Calculated properties

When monoclinic IrAg2F7 (C2/c) is calculated with r2SCAN, the effective mass of holes at 9° to the c-axis is 4.1 m0, the hole effective mass along the b axis is 6.0 m0 and the mh* (9° from a*) is 12 m0.

We ran r²SCAN+rVV10 on SnON (C2/m) and found that its hole DOS mass mdh is 2.4 m0, its effective density of states at the valence band edge at 300 K is 9.3e+19 cm⁻³ and its ΔE(VB1–VB2) is 0.58 eV.

When triclinic C6H6CdINO3 (P-1) is calculated with r²SCAN+rVV10, the mean Bader charge on nitrogen atoms is -1.35 e, the mean Bader charge on hydrogen atoms is 0.28 e, the mean Bader charge on cadmium atoms is 1.19 e, the mean Bader charge on carbon atoms is 0.46 e, the mean Bader charge on oxygen atoms is -1.24 e and the mean Bader charge on iodine atoms is -0.51 e.

We ran r2SCAN on tetragonal V2AmEuO8 (I-4m2) and found that its N(EF) with SOC is 0.82 per eV per atom.

We ran r2SCAN on hexagonal AlZr5Sb3 (P63/mcm) and found that its number of electrons in occupied 4d states per Zr atom is 3.3, its zirconium 4d band centre (filled states only, Fermi level at zero) is -2.16 eV, its number of electrons in occupied 3p states per Al atom is 2.2, its aluminum 3p band centre (filled states only, Fermi level at zero) is -2.78 eV, its number of electrons in occupied 5s states per Sb atom is 1.5 and its antimony 5s band centre (filled states only, Fermi level at zero) is -10.41 eV.

We ran r2SCAN on orthorhombic Zn2AgHf (Cmcm) and found that its orbital-resolved DOS at EF for Hf 5d (eV⁻¹ per Hf atom) is 1.36, its orbital-resolved DOS at EF for Ag 4d (eV⁻¹ per Ag atom) is 0.064 and its orbital-resolved DOS at EF for Zn 3d (eV⁻¹ per Zn atom) is 0.016.

We ran r2SCAN on orthorhombic MoSc2C3 (Pbam) and found that its spectral reflectance R(λ) at 450 nm is 40 %, its spectral reflectance R(λ) at 550 nm is 39 %, its spectral reflectance R(λ) at 633 nm is 45 % and its spectral reflectance R(λ) at 650 nm is 46 %.

When Sc4Cu3Ga (R-3m) is calculated with r2SCAN (remark: metallic, and in good metals electrons carry most of the heat), the bulk/shear modulus ratio is 2.15, the speed of longitudinal sound waves is 5.38 km/s, the transverse sound velocity is 2.88 km/s, the Debye sound velocity vD is 3.22 km/s, the characteristic Debye temperature Θ is 370 K and the minimum lattice thermal conductivity κ_min is 0.92 W/(m·K).

When hexagonal La4CaSi3O13 (P63) is calculated with r2SCAN, the hole effective mass mh* in the (001) plane is 50 m0 and the hole effective mass along [001] is 1.3 m0.

We ran r2SCAN on tetragonal Cu2RhFe (I-4m2) and found that its ρ × λ (worst axis) is 14.0 ×10⁻¹⁶ Ω m² and its charge-current spin polarization Pj is 57 %.

We ran r2SCAN on monoclinic Mg7Y4Si6 (C2/m) and found that its spectral reflectance R(λ) at 450 nm is 49 %, its spectral reflectance R(λ) at 550 nm is 48 %, its spectral reflectance R(λ) at 633 nm is 49 % and its spectral reflectance R(λ) at 650 nm is 50 %.

We ran r2SCAN on tetragonal In4AuSc5 (P4/mmm) and found that its plasma frequency is 3.67 eV, its root-mean-square Fermi velocity is 4.31 ×10⁵ m/s, its ρ0 × λ is 18.0 ×10⁻¹⁶ Ω m², its smallest intraband plasma frequency is 3.52 eV, its max. plasma freq. is 3.94 eV and its product of bulk resistivity and mean free path (ρ0λ) along the optimal axis is 17.3 ×10⁻¹⁶ Ω m².

When hexagonal InPtU (P-62m) is calculated with r2SCAN, the mean atomic volume is 22.3 Å3/atom.

We ran r²SCAN+rVV10 on monoclinic C12H11N3O5 (P21) and found that its E_f is -0.28 eV atom⁻¹.

When orthorhombic SnMgCa (Pnma) is calculated with r2SCAN, the orbital-resolved DOS at EF for Ca 3d (eV⁻¹ per Ca atom) is 0.046, the orbital-resolved DOS at EF for Sn 5s (eV⁻¹ per Sn atom) is 0.002 and the orbital-resolved DOS at EF for Sn 5p (eV⁻¹ per Sn atom) is 0.023.

We ran r2SCAN on Fr2SiB4O9 (C2) and found that its E_f is -2.65 eV atom⁻¹.